Simulation summary

formula	system	functional	remark	molecular ΔE_ads (negative for binding) [eV]
methylated a-SiO2 representing SiOCH, with surface densities of 2.8 nm⁻² for Si-CH3 and 1.4 nm⁻² for OH	bis(ethylcyclopentadienyl)ruthenium adsorbed on a full inhibitor layer of methanesulfonic acid (bound by MeSO3H + OH* → CH3SO3* + H2O; 0.7 per nm²), simulation cell cross-section 1.45 nm²	rev-vdW-DF2//r²SCAN+rVV10	not checked against measurements; one patch of a glass that a learned potential made; the slab may have a lower form	-0.59